Computed values

- C2HgN2Se2 (C2/m), on the lattice of C2HgN2S2: r2SCAN+D4 (remark: doubtful) effective mass of electrons 0.78 m_0
- Al2Si2O7 (#14): PBEsol effective mass of electrons 0.42 m_0
- LiBi4Nb3O14 (C2/c), +1.5% shear strain between [001] and [010]: r²SCAN effective mass of electrons 1.38 m_0
- Au2AlBSe4 (I-4), on the lattice of Ag2AlBSe4: r2SCAN-L effective mass of electrons 0.09 m_0
- CdMnTe2 (Cm), -1% biaxial strain in the (001) plane: PBEsol effective mass of electrons 1.21 m_0
- Ga6Te2Se3S (#156): rev-vdW-DF2 effective mass of electrons 0.11 m_0
- arsenic trisulfide (#2), (001) plane strained biaxially by -1%: r2SCAN+D3(BJ) (remark: doubtful) effective mass of electrons 0.86 m_0
- Au2HgSiS2Se2 (Fmm2): TASK effective mass of electrons 0.09 m_0
- ScIn3AlN5 (Imm2): GAM effective mass of electrons 0.13 m_0
- AgAlGeS4 (#82), uniaxial [001] strain of +1%: vdW-DF-C09 (remark: doubtful) effective mass of electrons 0.86 m_0
- Cs2Ag3I2Br3 (#12): PBEsol (remark: doubtful: it relaxed to a cell whose proportions differ from the given one's by over 8%) effective mass of electrons 0.30 m_0
- SrPbMo2O8 (#82): HSE06 effective mass of electrons 1.48 m_0
- Ba2ZnS3 (#62), (001) plane strained biaxially by +1.6%: HSE06 effective mass of electrons 0.56 m_0
- RbKCuP (P21/m): PBEsol effective mass of electrons 0.38 m_0
- sulfur (#2): r2SCAN+D3(BJ) effective mass of electrons 1.09 m_0
- Pb2TiO4 (I4/mmm), on the lattice of Ca2TiO4: HSE06 (remark: doubtful) effective mass of electrons 0.64 m_0
- Cs2PbF2Br4 (#12): PBEsol effective mass of electrons 0.58 m_0
- ordered Ga0.8Al0.2P (#160), (0001) plane strained biaxially by +2.4%: PBEsol effective mass of electrons 0.19 m_0
- Cd2GeSiN4 (I-42m): LDA effective mass of electrons 0.14 m_0
- LaCrH6 (R-3m): PBEsol (remark: not the ground state) effective mass of electrons 0.35 m_0
- Sn4H8N2S2 (#15), (001) plane strained biaxially by -2%: rVV10 effective mass of electrons 0.62 m_0
- C6N6Te3 (#11): LDA effective mass of electrons 0.64 m_0
- CdZn4SSe4 (#119): r²SCAN effective mass of electrons 0.13 m_0
- Sr2AlNbO6 (Fm-3m), -3% biaxial strain in the (001) plane: r²SCAN effective mass of electrons 0.90 m_0